{"compound": "Al5CuTe8", "space_group": "C2, no. 5", "method": "r2SCAN+rVV10 shifted to the HSE06 gap", "calculated absorption edge offset above Eg [eV]": 0.58, "optical absorption edge at 10 μm⁻¹ (direct transitions only) [eV]": 2.92, "linear absorption coefficient (direct transitions, 589 nm) [per μm]": 0.67, "ideal solar cell efficiency η (thickness L = 0.5 μm, direct absorption) [%]": 14.4}
{"compound": "Al3MnRu4", "space_group": "Pmmm, no. 47", "method": "r2SCAN meta-GGA", "reflectance trough wavelength [nm]": 480, "reflectivity at the dip wavelength [%]": 42}